Computed values

* Ti_Al substitution at the Σ3 (112)[1-10] STGB in CsCl-type RuAl, 1.15 solutes per nm² of boundary: DFT (PBEsol) (remark: not checked against measurements) minimum E_seg with respect to an equivalent bulk RuAl site (negative if bound) -0.13 eV